First-principles data

When a Ga3AlP3Sb(11-20) slab (space group R3m) (d_slab = 4.0 Å) is calculated with HSE, the calculated band-gap energy is 2.47 eV.

When the point defect Ag_Cu in stannite Cu2CdSnTe4 (1 in every 8 substituted) is calculated with HSE, the calculated E_LUMO − E_HOMO is 0.655 eV.

We ran GGA-PBEsol on a Nb5V(1 1 0) slab (space group C2/m) (d_slab = 9.2 Å) and found that its calculated band-gap energy is 0.00 eV.

When the neutral point defect Br_i in RuBr3 (space group P63/mcm) (in the ruthenium-rich limit, using a cell of 24 atoms) is calculated with rev-vdW-DF2 (remark: doubtful: it includes the strain energy of another functional's geometry), the formation energy E_f is 2.29 eV.

We ran MACE-MPA-0 (machine-learned potential) on the neutral point defect V_H in a sheet of H2Cd2O3 (28-site supercell, all Δμ = 0 relative to the elemental phases) and found that its formation energy E_f is 2.60 eV.

When a Mg4Y3Cu2(0 0 1) slab (space group C2/m) (d_slab = 7.6 Å) is calculated with GGA-PBEsol (remark: doubtful), the density of electronic states g(E) within roughly 0.2 eV on either side of the Fermi level is 0.794 states/eV per atom.

When PdAu3Sn6 (space group P3m1) is calculated with PET-OMat-S (machine-learned potential), the isotropic shear modulus μ (Hill approximation) is 11.32 GPa, the Young's modulus (Voigt–Reuss–Hill average) is 32.14 GPa, the elastic tensor component C11 is 79.48 GPa, the elastic tensor component C12 is 64.84 GPa, the elastic tensor component C13 is 55.07 GPa and the elastic tensor component C33 is 94.14 GPa.

We ran GGA-PBEsol on the neutral point defect V_Nb in NbW (space group P4/nmm) (supercell of 32 atoms) and found that its density of electronic states g(E) within roughly 0.4 eV on either side of the Fermi level is 0.714 states/eV per atom.

When a (110) film of MgF2 (about 10 Å thick, with Cl for the outermost F) is calculated with GGA-PBEsol, the mean NN distance is 2.024 Å, the height difference Δz between the highest and lowest atoms is 10.32 Å and the nearest-neighbour distance from a substitution site to the rest of the slab is 2.342 Å.

When an InAlBi2(1 1 0) slab (space group I-42d) (d_slab = 9.3 Å) is calculated with r²SCAN, the CBM depth below vacuum is 3.73 eV.

We ran r²SCAN on the neutral point defect Bi_Sb in Sc2SbBi (space group R-3m) (supercell of 28 atoms) and found that its average outward relaxation of the first-neighbor shell around the defect is 0.039 Å and its greatest distance moved by any host atom is 0.040 Å.

We ran GGA-PBEsol on Cu3VS2Se2 (space group Cmm2) and found that its directionally averaged hole effective mass (harmonic mean) is 0.576 m0.

When Ba3Sr2Pt (space group Immm) is calculated with r²SCAN, the E_f is -0.36 eV atom⁻¹.

We ran r²SCAN on VTiTaO6 (space group P42nm) and found that its cell parameter a is 4.652 Å and its lattice parameter c is 9.000 Å.

We ran DFT-LDA on the (110) surface of TaRh2Ga (space group P4/mmm) (8.1 Å film) and found that its density of electronic states g(E) within roughly 0.2 eV on either side of the Fermi level is 0.751 states/eV per atom.

We ran PBEsol+DMFT on a (111) film of Mn8N (around 8 angstroms thick, outermost manganese swapped out for nickel) and found that its calculated band-gap energy is 0.00 eV.

When a ScGa2N3(0 1 0) slab (space group Cmc21) (d_slab = 8.6 Å) is calculated with r²SCAN, the CBM depth below vacuum is 3.27 eV.

We ran HSE on the point defect S_Te (site 4 of 5) in Sn3Ge4Se2Te5 (space group Cm) (S doping level: 20%) and found that its cell parameter a is 7.791 Å, its lattice parameter b is 4.185 Å, its lattice parameter c is 24.05 Å, its mean distance between the dopant and its 6 nearest neighbours is 2.911 Å and its relative change in mean atomic volume is -2.929 %.

We ran PET-MAD-S 1.6 (machine-learned potential) on RhCu4Al5 (space group P4/m) and found that its elastic tensor component C44 is 94.68 GPa, its Hill-averaged Poisson ratio is 0.327, its longitudinal acoustic velocity (polycrystalline average) is 5.598 km s⁻¹, its S-wave velocity of the polycrystalline material is 2.840 km s⁻¹ and its Debye characteristic temperature from elastic data is 403.5 K.

We ran r²SCAN on the point defect Sb_Mg (site 2 of 2) in Mg3V2O8 (space group Cmce) (1 in every 6 substituted) and found that its calculated largest gap near EF is 1.508 eV and its calculated E_LUMO − E_HOMO is 0.000 eV. In experiments on undoped Mg3V2O8 (Cmce), the optical gap is 3.85 eV (fundamental absorption boundary, optical absorption).

We ran MACE-MPA-0 (machine-learned potential) on a Ca2ScCu9(1 0 0) slab (space group C2/m) (d_slab = 12.2 Å) and found that its γ_surf is 0.90 J/m^2.

We ran r²SCAN on a Cu2SiTe3(0 1 0) slab (space group Cc) (d_slab = 12.5 Å) and found that its IP is 5.03 eV.

We ran HSE on the (100) surface of Tl2PtCl5Br (space group I4mm) (13.8 Å film) and found that its calculated band-gap energy is 2.79 eV.

When the (110) surface of Pd3In2Sb (space group Cmcm) (12.2 Å film) is calculated with HSE, the calculated band-gap energy is 0.00 eV.